DFT results

With r²SCAN, we obtain for SnCr2BaS5 in P-1, no. 2 a heat of formation of -1.2 eV/atom.

Calculations on VAl2Cd4Li5S12 in P2, no. 3 with r²SCAN yield a heat of formation of -1.2 eV/atom.

With r2SCAN+rVV10, we obtain for CrNbP3 in C2/m, no. 12 a heat of formation of -0.6 eV/atom.

Calculations on VSb2O4 in P42/mbc with r²SCAN yield a heat of formation of -1.7 eV/atom.